HfSiO4 (I41/amd), Si on Hf's site next to Si on Hf's site, charge -2, atom: O with 2 Si at 1.59 to 1.62 Å, 1.6 Å from the defect / DFT (r2SCAN) / ground-state Bader charge of O -1.62 e / Bader charge difference Δq of O (defective minus pristine crystal) -0.14 e
(-111)-oriented monoclinic HfO2 after surface hydroxylation (2.3 × 10¹⁴ terminal and 2.3 × 10¹⁴ bridging OH groups/cm²), surface O atom (bonded to Hf, and to Zr of the adsorbate; 0.1 Å above the adsorbate-free surface's top heavy atom) beside the adsorbed product of the step O-H* + O-Zr(OH)3* → (O)2Zr(OH)2* + H2O (earlier: ZrCl4 binds at O-H and loses Cl as HCl, then H2O replaces the grafted group's Cl with OH, releasing HCl (three times)), coverage 0.76 per nm² / r²SCAN on r²SCAN+rVV10 geometries (remark: the product may have lower forms) / Bader charge on O in the ground state -1.24 e / final-state Bader charge of O, including the core-hole charge -0.74 e
bare hexagonal La2O3(0001), surface O atom (bonded to H and 3 La; donating an H bond to Cl; 0.4 Å above the adsorbate-free surface's top heavy atom) beside reacted HCl (split into Cl (on La) and H (on O)), coverage 0.83 per nm² / r²SCAN on r²SCAN+rVV10 geometries (remark: other products may be lower) / Bader charge on O in the ground state -1.40 e
hydroxylated monoclinic ZrO2(-111) slab carrying 2.3 terminal OH groups, 2.3 bridging OH groups and 2.3 H2O molecules per square nanometer of surface, surface O atom (bonded to 3 Zr, and to Zn of the adsorbate; 1.9 Å below the adsorbate-free surface's top heavy atom) beside the adsorbed product of the step O-H* + ZnEt2 → O-ZnEt* + C2H6, coverage 0.75 per nm² / r²SCAN on r²SCAN+rVV10 geometries (remark: the product may have lower forms) / Bader charge on O in the ground state -1.34 e / final-state Bader charge of O, including the core-hole charge -0.83 e